First-principles data

When ordered CdTe0.75Se0.25 (space group #186) is calculated with PBE (remark: doubtful: it includes the strain energy of another functional's geometry), the energy of mixing ΔE_mix (reference states: CdTe and CdSe, both in space group P63mc) is 5.931 meV per atom.